| Crystal | Symmetry | Case | Theory | Remark | Electron effective mass m* [mₑ] |
|---|---|---|---|---|---|
| ZrLi₂Na₂O₄ | C2/m, monoclinic | - | TASK | doubtful | 1.43 |
| MoSeTe | R3m | - | TM | - | 0.59 |
| Cs2AgBiCl6 double perovskite | Fm-3m | - | LDA | - | 0.35 |
| Al2InGaNSb3 | Amm2 | - | r²SCAN | doubtful: the gap is so narrow that the bands may be inverted | 0.52 |
| PtMnBr₆ | R3̄, rhombohedral | - | GGA-PBEsol | - | 0.65 |
| Cd₂Pb₄Se₃STe₂ | Cm, monoclinic | - | r²SCAN | - | 0.22 |
| α-dilithium oxide | - | under uniaxial strain of +3% in the [111] direction | r²SCAN | - | 0.52 |
| Al₄CdAs₄Se | R3m, rhombohedral | - | r²SCAN | - | 0.34 |
| SnCs₂Cl₂I₂ | I4/mmm, tetragonal | - | r²SCAN | - | 0.28 |
| In₃Sc₂YTe₆ | C2/m, monoclinic | - | mTASK | doubtful | 0.87 |
| Fr2Li3I5 | C2/m | - | GGA-PBEsol | - | 0.29 |
| Zn₃AsCl₂I | Pm, monoclinic | - | r²SCAN | - | 0.23 |